Calculated properties

HSE06-D3(BJ) on r²SCAN+rVV10 geometries gives an antiparallel bilayer of CdI2-type CaCl2 on InSe midway between AbbA BaC and AbbA CbA stacking (sites lettered from the bottom, anions in capitals, strained to a common lattice) (remark: not checked against measurements; sensitive to the layer spacing, which this method didn't relax) a ΔE vs. AbbA BaC stacking of 25.49 meV per unit cell.

r²SCAN+rVV10 gives an antiparallel bilayer of CdI2-type PbCl2 on InSe with its upper layer shifted 5/12 of the cell's long diagonal from AbbA AcB stacking (sites lettered from the bottom, anions in capitals, strained to a common lattice, AbbA BaC is at 1/3) (remark: not checked against measurements) a ΔE vs. AbbA BaC stacking of 11.11 meV per unit cell, a van der Waals gap (distance between facing atomic planes) of 3.093 angstrom and a potential step (top vacuum minus bottom vacuum) of 47.9 mV.

r²SCAN+rVV10 predicts that an antiparallel bilayer of SnS2 on GaSe midway between AbbA BaC and AbbA CbA stacking (sites lettered from the bottom, anions in capitals, strained to a common lattice) (remark: not checked against measurements) has a ΔE vs. AbbA BaC stacking of 15.74 meV per unit cell, a van der Waals gap (distance between facing atomic planes) of 3.300 angstrom and a potential step (top vacuum minus bottom vacuum) of -54.9 mV.

r²SCAN+rVV10 predicts that an antiparallel bilayer of PtS2 on GaS with its upper layer shifted 1/6 of the cell's long diagonal from AbbA AcB stacking (sites lettered from the bottom, anions in capitals, strained to a common lattice, AbbA BaC is at 1/3) (remark: not checked against measurements) has a ΔE vs. AbbA BaC stacking of 44.95 meV per unit cell, a van der Waals gap (distance between facing atomic planes) of 3.485 angstrom and a potential step (top vacuum minus bottom vacuum) of -76.4 mV.

rev-vdW-DF2 gives an anti-aligned ZrS<sub>2</sub>-on-GaSe bilayer in the AbbA AcB registry (stacking order: bottom → top, anions: uppercase, in-plane lattices: strained to match) (remark: not checked against measurements; sensitive to the choice of valence shells) a ΔE vs. AbbA BaC stacking of 56.39 meV per unit cell and a van der Waals gap (distance between facing atomic planes) of 3.635 angstrom.

r²SCAN+rVV10 gives an antiparallel bilayer of PtSe2 on GaSe with its upper layer shifted 7/12 of the cell's long diagonal from AbbA AcB stacking (sites lettered from the bottom, anions in capitals, strained to a common lattice, AbbA BaC is at 1/3) (remark: not checked against measurements) a ΔE vs. AbbA BaC stacking of 10.40 meV per unit cell, a van der Waals gap (distance between facing atomic planes) of 3.238 angstrom and a potential step (top vacuum minus bottom vacuum) of -166.2 mV.

LDA gives an antiparallel bilayer of HfS2 on GaS in AbbA CbA stacking (sites lettered from the bottom, anions in capitals, strained to a common lattice) (remark: not checked against measurements) a ΔE vs. AbbA BaC stacking of -20.59 meV per unit cell, a van der Waals gap (distance between facing atomic planes) of 2.846 angstrom, a potential step (top vacuum minus bottom vacuum) of -60.0 mV, an interlayer shear mode frequency in the rigid-layer approximation of 19.3 cm^-1 and an ω<sub>LBM</sub> (rigid layers) of 33.2 cm^-1.

rev-vdW-DF2 predicts that an antiparallel bilayer of SnSe2 on GaSe midway between AbbA BaC and AbbA CbA stacking (sites lettered from the bottom, anions in capitals, strained to a common lattice) (remark: not checked against measurements; sensitive to the choice of valence shells) has a ΔE vs. AbbA BaC stacking of 12.24 meV per unit cell and a van der Waals gap (distance between facing atomic planes) of 3.235 angstrom.